Cs3Y7Se12 (space group Pnnm) / HSE06 / calculated band gap Eg: 2.3 eV
monoclinic WLiCsO₄ (space group P2/c) / HSE06 / calculated band gap Eg: 5.2 eV
NaLi(BF4)2 (space group P-4n2) / r2SCAN0 / calculated band gap Eg: 11.8 eV
Li2MnN2 (space group I-4) / HSE06 / calculated band gap Eg: 0.0 eV
cubic Cs₂PoF₆ (space group Fm3̄m) / r2SCAN+rVV10 / calculated band gap Eg: 5.4 eV
orthorhombic Ta₂HgCs₂O₇ (space group Imm2) / DD-r2SCANH with spin-orbit coupling / calculated band gap Eg: 3.2 eV
triclinic CdS₂O₇ (space group P1̄) / r2SCAN / calculated band gap Eg: 5.1 eV
brownmillerite-type Al₂Ca₂O₅ / evGW0 / calculated band gap Eg: 6.7 eV
tetragonal Y₃CaON₃ (space group P4/mmm) / HSE06 / calculated band gap Eg: 1.4 eV
cubic Mn₃GeH (space group Pm3̄m) / r2SCAN / calculated band gap Eg: 0.0 eV
Ca4PdO6 (space group R-3c) / r2SCAN / calculated band gap Eg: 2.2 eV
trigonal Ba₂K₂Te₂O₉ (space group P3̄m1) / r2SCAN / calculated band gap Eg: 0.2 eV